| compound | case | method | remark | maximum penetration depth of He below the topmost surface atom (negative if above it) [Å] | distance of closest approach between the projectile and any W atom [Å] | highest recoil energy among the slab's tungsten atoms [eV] |
|---|---|---|---|---|---|---|
| bare (100) face of W | one impact of a neutral 15 eV He atom, incident along the normal, on a line that passes 1.63 Å from W at the top and 1.06 Å from W 1.5 Å below the top, slab at 0 K | r²SCAN molecular dynamics | one trajectory, not a mean | 2.31 | 1.18 | 1.37 |